Calculated properties

Ba₂TiVO₆ (I4/mmm) / r2SCAN+U / stiffness coefficient c11 319 GPa / stiffness coefficient c12 64.9 GPa / stiffness coefficient c13 100 GPa / stiffness coefficient c33 310 GPa / stiffness coefficient c44 123 GPa / stiffness coefficient c66 95.3 GPa
NbVNi (Amm2) / r²SCAN / stiffness coefficient c44 81.3 GPa / stiffness coefficient c55 75.7 GPa / stiffness coefficient c66 81.2 GPa
AgBi₆O₄(PO₄)₄ (P-1) / r²SCAN / stiffness coefficient c44 54.1 GPa / stiffness coefficient c55 37.8 GPa / stiffness coefficient c66 28.2 GPa / stiffness coefficient c14 4.7 GPa / stiffness coefficient c15 -13.7 GPa / stiffness coefficient c16 -8.6 GPa
Rh₃PdB₂ (Pm) / r²SCAN / stiffness coefficient c46 0.0 GPa
C₁₄H₁₈N₂O (P-1) / r2SCAN+rVV10 / stiffness coefficient c24 1.8 GPa / stiffness coefficient c25 -1.7 GPa / stiffness coefficient c26 -4.2 GPa / stiffness coefficient c34 2.6 GPa / stiffness coefficient c35 2.6 GPa / stiffness coefficient c36 0.4 GPa
CeHf₇O₁₆ (P1) / r²SCAN / stiffness coefficient c24 0.1 GPa / stiffness coefficient c25 12.1 GPa / stiffness coefficient c26 -6.1 GPa / stiffness coefficient c34 0.4 GPa / stiffness coefficient c35 -1.2 GPa / stiffness coefficient c36 -14.8 GPa
Mg₆RhBi₂ (P-62m) / r²SCAN / stiffness coefficient c11 69.2 GPa / stiffness coefficient c12 37.2 GPa / stiffness coefficient c13 40.7 GPa / stiffness coefficient c33 61.4 GPa / stiffness coefficient c44 13.6 GPa
Mn(AsF6)2 (P-1) / r2SCAN+U+rVV10 / stiffness coefficient c11 40.9 GPa / stiffness coefficient c12 13.0 GPa / stiffness coefficient c13 14.3 GPa / stiffness coefficient c22 59.3 GPa / stiffness coefficient c23 19.0 GPa / stiffness coefficient c33 38.0 GPa
V5Si (Cmmm) / r²SCAN / stiffness coefficient c44 95.0 GPa / stiffness coefficient c55 99.0 GPa / stiffness coefficient c66 55.4 GPa
Ba₃ScHf₂O₉ (P-3m1) / r²SCAN / stiffness coefficient c11 267 GPa / stiffness coefficient c12 90.1 GPa / stiffness coefficient c13 98.7 GPa / stiffness coefficient c33 261 GPa / stiffness coefficient c44 96.8 GPa / stiffness coefficient c14 -11.4 GPa
Fe7PtN2 (Fm-3m) / r²SCAN / stiffness coefficient c11 339 GPa / stiffness coefficient c12 145 GPa / stiffness coefficient c44 74.0 GPa
Zn₇Al (Fm-3m) / r²SCAN (remark: elastically unstable) / stiffness coefficient c11 146 GPa / stiffness coefficient c12 58.6 GPa / stiffness coefficient c44 -1.6 GPa